Computed values

Calculations on Zn$_3$Ni$_2$Ti$_2$ in C2/m (same cell size and shape as Hf$_2$Ni$_2$Zn$_3$) with DFT (r2SCAN) yield a mean distance to the nearest neighbour of 2.457 Å and a mean distance from the Ti site to its 12 nearest neighbours of 2.848 Å.

With DFT-PBEsol, we obtain for Ni2Fe in P2/m (+3.6% shear strain between [010] and [001]) a mean distance to the nearest neighbour of 2.427 Å, a shortest distance from Ni to its first shell of neighbours of 2.420 Å and a longest distance from Ni to its first shell of neighbours of 2.525 Å.

Calculations on PdCo$_4$Sc$_5$ in P4/mmm ((001)-plane biaxial strain: -3%, cell clamped out of plane) with DFT (r2SCAN) yield a mean distance to the nearest neighbour of 2.649 Å, a shortest distance from Pd to its first shell of neighbours of 2.818 Å and a longest distance from Pd to its first shell of neighbours of 3.404 Å.

Calculations on Sn$_2$InPd$_{12}$ in I4/m (same cell size and shape as Ag$_{12}$InSn$_2$) with DFT (r2SCAN) yield a mean distance to the nearest neighbour of 2.939 Å and a mean distance from the Pd site to its 12 nearest neighbours of 2.963 Å.

With DFT (r2SCAN), we obtain for AuSr$_8$N$_4$ in R-3m (shear strain of +3.6% between the [11-20] and [0001] directions) a mean distance to the nearest neighbour of 2.642 Å, a shortest distance from Sr to its first shell of neighbours of 2.589 Å and a longest distance from Sr to its first shell of neighbours of 2.636 Å.

With DFT-PBEsol, we obtain for In$_5$Rh$_4$Fe in P4/mmm (same cell size and shape as FeCo$_4$In$_5$) a mean distance to the nearest neighbour of 2.664 Å and a mean distance from the Rh site to its 8 nearest neighbours of 2.694 Å.

Calculations on ordered Ge$_{0.125}$Si$_{0.875}$ in R-3m ((0001)-plane biaxial strain: +2.4%, cell clamped out of plane) with DFT (r2SCAN) yield a mean distance to the nearest neighbour of 2.486 Å, a shortest distance from Si to its first shell of neighbours of 2.472 Å and a longest distance from Si to its first shell of neighbours of 2.583 Å.

With r²SCAN+D3(BJ), we obtain for ordered Hf$_{0.6}$Ti$_{0.4}$Se$_{1.8}$Te$_{0.2}$ in P3m1 (uniaxially strained by -4.5% along [11-20], zero transverse strain) a mean distance to the nearest neighbour of 2.603 Å, a shortest distance from Te to its first shell of neighbours of 2.764 Å and a longest distance from Te to its first shell of neighbours of 2.798 Å.

With DFT-PBEsol, we obtain for PtNiSr$_2$O$_6$ in P-3m1 (same cell size and shape as Ba$_2$NiPtO$_6$) a mean distance to the nearest neighbour of 2.052 Å and a mean distance from the Sr site to its first shell of neighbours of 3.027 Å.

Calculations on Zn$_6$MgSe$_5$Te$_2$ in R3m ((0001)-plane biaxial strain: +1.6%, cell clamped out of plane) with DFT (r2SCAN) yield a mean distance to the nearest neighbour of 2.516 Å, a shortest distance from Te to its first shell of neighbours of 2.608 Å and a longest distance from Te to its first shell of neighbours of 2.702 Å.

With DFT (r2SCAN), we obtain for AlIrLu in P-62m ((0001)-plane biaxial strain: -3.6%, cell clamped out of plane) a mean distance to the nearest neighbour of 2.634 Å, a shortest distance from Ir to its first shell of neighbours of 2.547 Å and a longest distance from Ir to its first shell of neighbours of 2.815 Å.

Calculations on Sn$_2$Cd$_3$SeTe$_4$ in Cm (same cell size and shape as Pb$_3$Sn$_2$SeTe$_4$) with DFT (r2SCAN) yield a mean distance to the nearest neighbour of 2.868 Å and a mean distance from the Cd site to its 6 nearest neighbours of 3.214 Å.

With DFT (r2SCAN), we obtain for Ag$_2$Se in Cmcm (same cell size and shape as Ag$_2$S) a mean distance to the nearest neighbour of 2.532 Å and a mean distance from the Se site to its 5 nearest neighbours of 2.562 Å.

With DFT (r2SCAN), we obtain for Au$_2$PbBaAs$_2$ in P-3m1 ((11-20)-plane biaxial strain: +1.6%, cell clamped out of plane) a mean distance to the nearest neighbour of 2.865 Å, a shortest distance from Au to its first shell of neighbours of 2.620 Å and a longest distance from Au to its first shell of neighbours of 2.625 Å.

Calculations on V5Ni in P63/mmc (+3.6% shear strain between [1-100] and [0001]) with DFT (r2SCAN) yield a mean distance to the nearest neighbour of 2.474 Å, a shortest distance from V to its first shell of neighbours of 2.319 Å and a longest distance from V to its first shell of neighbours of 3.101 Å.

Calculations on a 2D form of TaS$_2$ (uniaxially strained in-plane by -1.2%, normal to a shortest lattice vector) with DFT (r2SCAN) yield a mean distance to the nearest neighbour of 2.462 Å, a height between the outermost atoms of 3.108 Å, a shortest distance from Ta to its first shell of neighbours of 2.462 Å, a longest distance from Ta to its first shell of neighbours of 2.474 Å and a transverse strain in the plane of 0.431 %.

With hybrid DFT (HSE06), we obtain for K$_3$BSb$_2$ in C2/c (same cell size and shape as K$_3$BAs$_2$) a mean distance to the nearest neighbour of 2.563 Å and a mean distance from the Sb site to its first shell of neighbours of 2.054 Å.

Calculations on WV$_2$Ti in Immm ((100)-plane biaxial strain: -3%, cell clamped out of plane) with DFT (r2SCAN) yield a mean distance to the nearest neighbour of 2.565 Å, a shortest distance from Ti to its first shell of neighbours of 2.647 Å and a longest distance from Ti to its first shell of neighbours of 3.098 Å.

With DFT-PBEsol, we obtain for Ti$_2$FeSi$_2$ in P4/mbm ((100)-plane biaxial strain: +1.5%, cell clamped out of plane) a mean distance to the nearest neighbour of 2.407 Å, a shortest distance from Ti to its first shell of neighbours of 2.529 Å and a longest distance from Ti to its first shell of neighbours of 3.191 Å.

Calculations on Sc$_6$PSb$_5$ in C2/m (same cell size and shape as Sc$_6$PAs$_5$) with DFT (r2SCAN) yield a mean distance to the nearest neighbour of 2.647 Å and a mean distance from the Sb site to its 6 nearest neighbours of 2.761 Å.

Calculations on PbCoFe$_{14}$ in Cmmm (same cell size and shape as Fe$_{14}$CoGa) with DFT-PBEsol yield a mean distance to the nearest neighbour of 2.382 Å and a mean distance from the Pb site to its 14 nearest neighbours of 2.633 Å.

Calculations on zinc-blende HgSe in F-43m (on the lattice of CdSe) with DFT-PBEsol yield a mean distance to the nearest neighbour of 2.637 Å and a mean distance from the Hg site to its 4 nearest neighbours of 2.637 Å.

Calculations on In$_2$CoSi$_2$ in C2/m (same cell size and shape as CoAl$_2$Si$_2$) with DFT (r2SCAN) yield a mean distance to the nearest neighbour of 2.362 Å and a mean distance from the In site to its first shell of neighbours of 2.752 Å.

Calculations on CuSrAs in I4$_1$md (same cell size and shape as BaCuAs) with DFT-PBEsol yield a mean distance to the nearest neighbour of 2.758 Å and a mean distance from the Sr site to its 12 nearest neighbours of 3.336 Å.